Calculated properties

DFT (r2SCAN) run on Al4InGaTe3Se3, two-dimensional (2D) nanosheet finished: E_mix (reference: In5GaTe3Se3 and Al5GaTe3Se3 sheets of the same type) = -5.467 meV per atom
DFT (r2SCAN) run on AlIn4GaTe3Se3, sheet finished: E_mix (reference: In5GaTe3Se3 and Al5GaTe3Se3 sheets of the same type) = -0.272 meV per atom